Simulation summary

C₂GeTi₃ MAX phase was studied in AM05, where its magnetic moment per atom equals 0.00 μB/atom.

RbCoF₃ (rubidium cobalt fluoride) in Pm3̄m was studied in r2SCAN+D4 (remark: in its own antiferromagnetic order), where its magnetic moment per atom equals 0.00 μB/atom.